Formula	Symmetry	Case	Functional	Result
orthorhombic LiCN	Pnma, #62	-	HSE06 hybrid DFT	computed smallest direct gap 7.388 eV
NaAuC2	P4/mmm	-1% biaxial strain in the (001) plane	SCAN+rVV10	computed smallest direct gap 1.063 eV
monoclinic C6H8N2O3	C2/c, #15	-	DFT-LDA	computed smallest direct gap 3.068 eV
monoclinic MgV2O2F8	C2/m, #12	+2% biaxial strain in the (001) plane	HSE06+D3	computed smallest direct gap 5.488 eV; energy relative to the unstrained cell 2.266 meV/atom; mean in-plane stress, positive in tension 1.556 GPa
monoclinic H3PO4	Cm, #8	-	mTASK	computed smallest direct gap 9.864 eV
triclinic C4H8N10O8	P-1, #2	at 3 GPa	DFT-LDA	computed smallest direct gap 2.659 eV
triclinic C16H10HgN4O2	P-1, #2	at 1.5 GPa	r2SCANh	computed smallest direct gap 2.456 eV
tetragonal Ag2Bi2ZrO4Se2	I4/mmm, #139	-	HLE17	computed smallest direct gap 1.743 eV